Calculated properties

perovskite-phase CaTiO3 with 1 indium substituted for titanium and 1 hydrogen interstitial for every 8 formula units, most stable of the configurations tested, unstressed, P1 space group
functional: r2SCAN+rVV10
remark: not checked against measurements
largest displacement of O from its ideal site: 0.69 Å
mean bond length of H: 0.986 Å
shortest bond of H: 0.986 Å
effective coordination number of H: 1

Sr/Ta co-substituted rutile TiO2 (1 Sr and 2 Ta per 16 f.u., each replacing one Ti), most stable of the configurations tested, unstressed, P1 space group
functional: r2SCAN+rVV10
remark: not checked against measurements; the rutile cell can't hold a distortion that may lower it
largest displacement of O from its ideal site: 0.48 Å

perovskite SrZrO3 with 2 K for Sr and 1 O vacancy per 8 formula units, lowest-energy configuration found, zero stress, space group Pm
functional: r2SCAN+rVV10
remark: not checked against measurements
largest displacement of O from its ideal site: 0.46 Å